Computed values

DFT (PBEsol) gives interstitial O solute at the asymmetric 52.2° Σ75 (3 -4 0)/(2 -11 10) boundary in fcc Rh (site no. 148 of 164 in order of increasing energy from a machine-learning potential, 0.92 solutes per nm²) (remark: not checked against measurements) a segregation energy from its most stable site in bulk Rh (negative if bound) of -0.12 eV.